Computed values

HoAuSn (space group F4̄3m) | DFT-r2SCAN | static k value: 20.4
Sr₃SiO (space group Imma) | r2SCAN and r2SCAN+rVV10 | static k value: 29.3
In₃CrO₆ (space group R3̄) | r2SCAN+U and HSE06 | static k value: 10.5
rock-salt PbSe (space group Fm3̄m) | r2SCAN and r2SCAN+rVV10 | static k value: 195.0; vs observed: static permittivity = 280 (halite)